Simulation summary

According to HSE06, a P dopant on a S site (PS) in Cu2SSe3SnZn (space group P1, No. 1) (sublattice concentration 1/4) (remark: doubtful: it includes the strain energy of another functional's geometry) has a substitution energy of 1.69 eV.